With r²SCAN, we obtain for Ba10(O2)(PO4)6 (space group P-1) a net magnetic moment of 0.00 μB/atom.
Calculations on GdKN2H2 (space group R-3m) with HSE06 (remark: the magnetic order is undecided) yield a net magnetic moment of 0.00 μB/atom.
With rev-vdW-DF2, we obtain for Pt4Na3KAs4S8 (space group P1) a net magnetic moment of 0.00 μB/atom.
Calculations on HfGa3Se3S2 (space group P3m1) with r²SCAN yield a net magnetic moment of 0.00 μB/atom.
Calculations on AlNi4Gd (space group Cmmm) with r²SCAN yield a net magnetic moment of 1.18 μB/atom.
Calculations on Al3Co4Fe (space group P4/mmm) with r²SCAN yield a net magnetic moment of 0.00 μB/atom.
With HSEsol, we obtain for InAuZn2Te4 (space group I-42m) a net magnetic moment of 0.00 μB/atom.
Calculations on Mo4N3 (space group I4/mmm) with PBEsol yield a net magnetic moment of 0.00 μB/atom.
With r2SCAN+rVV10, we obtain for Ru2Se3S (space group P21) a net magnetic moment of 0.00 μB/atom.
With r²SCAN, we obtain for Cu3PSe2S2 (space group P-421m) a net magnetic moment of 0.00 μB/atom.
With r2SCAN+rVV10, we obtain for In2NaKF6 (space group Pc) a net magnetic moment of 0.00 μB/atom.
With HSE06, we obtain for HfAl6Sc3YLa5O23N (space group C2) a net magnetic moment of 0.00 μB/atom.
Calculations on Cu3RbSe2 (space group P-3m1) with r²SCAN yield a net magnetic moment of 0.00 μB/atom.
With r2SCAN+rVV10, we obtain for BiLa2N (space group R-3m) (remark: the magnetic order is undecided) a net magnetic moment of 0.04 μB/atom.
Calculations on Zn3Ti2O7 (space group Cmc21) with r²SCAN yield a net magnetic moment of 0.00 μB/atom.
With r2SCANh, we obtain for orthorhombic InYO3 a net magnetic moment of 0.00 μB/atom.
Calculations on Mg15Bi2Te12 (space group R-3) with r2SCAN+rVV10 yield a net magnetic moment of 0.00 μB/atom.
With r²SCAN, we obtain for Mo6V3AlS18 (space group P63/mmc) (remark: the magnetic order is undecided) a net magnetic moment of 0.00 μB/atom.
Calculations on ScBe3N3 (space group R-3) with r²SCAN yield a net magnetic moment of 0.00 μB/atom.
Calculations on MgSr2SbO5F (space group Pc) with r²SCAN yield a net magnetic moment of 0.00 μB/atom.
Calculations on SrAu2BiSb (space group P21/m) with r2SCAN+rVV10 yield a net magnetic moment of 0.00 μB/atom.
With r²SCAN, we obtain for Be3Ir5Si2 (space group R-3m) a net magnetic moment of 0.00 μB/atom.
With HSE06, we obtain for Zn3CdO4 (space group P3m1) a net magnetic moment of 0.00 μB/atom.
With r2SCAN+rVV10, we obtain for HfGeTe (space group P4/nmm) a net magnetic moment of 0.00 μB/atom.